Calculated properties

With hybrid DFT (HSE06), we obtain for tetragonal intermetallic MnFe2PdNi2 (110) in P4/mmm, tetragonal (7.4 Å thick) a computed band gap of 0.00 eV.
With optB86b-vdW, we obtain for a sheet of CrMnSe4 in P2/m (2 layers) a computed band gap of 0.00 eV.
Calculations on a neutral As self-interstitial (As(i)) in rhombohedral Al7As6Sb in R3m, rhombohedral (42 atoms per supercell, pure elements as reference) with DFT (PBEsol) yield a ΔE_f of 2.57 eV.
With BEEF-vdW, we obtain for a neutral Os-site vacancy (V(Os)) in tetragonal lead osmium oxide (PbOsO3) in I4_1/amd, tetragonal (40 atoms/cell) a DOS within ~0.4 eV of E_F of 0.599 states/eV per atom.
Calculations on rhombohedral ordered In0.75Ga0.25Te (11-20) in R-3m, rhombohedral (6.4 Å thick) with DFT (PBEsol) yield a DOS within ~0.2 eV of E_F of 0.253 states/eV per atom.
Calculations on the (100) facet of tetragonal scandium bismuth selenide (Sc5Bi4Se) in I4/mmm, tetragonal (8.3 Å thick) with MACE-MPA-0 (machine-learned potential) yield a surface energy σ of 0.76 J/m2.
With PET-OMAD-S+D3(BJ) (machine-learned potential), we obtain for the (10-10) facet of hexagonal cesium hydride (CsH) in P6_3/mmc, hexagonal (7.4 Å thick) a surface energy σ of 0.31 J/m2.
With TM, we obtain for trigonal strontium ruthenium nickel oxide (SrRuNiO6) in P312, trigonal a DOS within ~0.4 eV of E_F of 0.378 states/eV per atom, a spin polarisation near the Fermi level of 65.12 % and a largest single-site spin moment (m_max) of 1.209 Bohr magnetons.